First-principles data

According to r²SCAN+rVV10, the reaction C8H10N* + H2 → PhNMe2 + H* at a full inhibitor layer of N,N-dimethylaniline (bound by PhNMe2 → C8H10N* + ½ H2; 1.9 per nm²) on clean ruthenium (0001) surface (1.57 nm² supercell) (remark: this method missed its lab check on layers' densities and losses; a lower path may exist; the saddle may be that of another motion) has a reaction barrier from the adsorbed state of 0.47 eV, a transition-state level, with the zero of energy at the separated reactants of 0.34 eV and a max ΔE‡ from a minimum on the path of 0.93 eV. According to transition-state theory on optB88-vdW//r²SCAN+rVV10, MoCl5 adsorbed on a full inhibitor layer of benzoic acid (bound by PhCOOH + OH* → C7H5O2* + H2O; 3.4 per nm²) on amorphous SiO2 with 4.1 OH/nm² (1.45 nm² supercell) (remark: not checked against measurements; one patch of a glass that a learned potential made; the slab has a lower form; with estimated vibrations) has an Arrhenius parameter Ea of molecular desorption at 400 °C of 0.74 eV, a log10(k_des/s⁻¹) for molecular desorption at 250 °C of 9.4, a log10(k_des/s⁻¹) for molecular desorption at 400 °C of 11.0 and a log10(k_des/s⁻¹) for molecular desorption at 550 °C of 12.0. According to transition-state theory on rev-vdW-DF2//r²SCAN+rVV10, (cyclopentadienyl)tris(dimethylamido)hafnium adsorbed on a full inhibitor layer of benzotriazole (bound by benzotriazole + OH* → C6H4N3* + H2O; 4.2 per nm²) on amorphous HfO2 with 6.7 OH per nm² (1.19 nm² cell, gas at 10 Pa) (remark: not checked against measurements; one patch of a glass that a learned potential made; with estimated vibrations) has a log10 θeq of the intact molecule at 250 °C, neglecting reactions of -8.1. According to transition-state theory on rev-vdW-DF2//r²SCAN+rVV10, the reaction [C2H5S2]* + Ru(tmm)(CO)3 → [C2H5S2]Ru(tmm)(CO)2* + CO (Ru(tmm)(CO)3 = tricarbonyl(trimethylenemethane)ruthenium) at a full inhibitor layer of 1,2-ethanedithiol (bound by ethanedithiol → C2H5S2* + ½ H2; 3.4 per nm²), less one molecule per cell, on clean (100)-oriented TiN surface (in-plane cell area 1.78 nm², pressure of the gas 10 Pa) (remark: not checked against measurements; a higher saddle may lie on the way; an unconfirmed saddle; other bonds change too; the reference layer relaxed to a lower form; with estimated vibrations) has a log10(k_−1/s⁻¹) for the reverse step at 250 °C of 3.8. According to transition-state theory on optB88-vdW//r²SCAN+rVV10, MoCl5 adsorbed on a full inhibitor layer of octylphosphonic acid (bound by OctPO3H2 → PC8H18O3* + ½ H2; 5.4 per nm²) on clean tungsten (110) surface (in-plane cell area 1.48 nm², pressure of the gas 10 Pa) (remark: not checked against measurements; each molecule is taken to wait as the bound ion; the adsorbed precursor is ionized, so this holds only at about one per cell; with estimated vibrations) has a log10 θeq of the intact molecule at 400 °C, neglecting reactions of -0.9. At the transition-state theory on optB88-vdW//r²SCAN+rVV10 level, the reaction Ru(EtCp)2 → Ru(EtCp)* + EtCp* (Ru(EtCp)2 = bis(ethylcyclopentadienyl)ruthenium) at a full inhibitor layer of octylphosphonic acid (bound by OctPO3H2 → PC8H18O3* + ½ H2; 5.4 per nm²) on clean copper (111) surface (in-plane cell area 1.48 nm², pressure of the gas 10 Pa) (remark: not checked against measurements; a surface atom is drawn up, over an unknown barrier; from a constrained structure, not a true saddle; the final products' energy is unknown; the inhibitors move aside, over an unknown barrier; with estimated vibrations) shows a log10(net TOF / s⁻¹) at 150 °C, without competing reactions of -98.5, a log10(net TOF / s⁻¹) at 250 °C, without competing reactions of -79.8 and a log10(net TOF / s⁻¹) at 350 °C, without competing reactions of -67.0.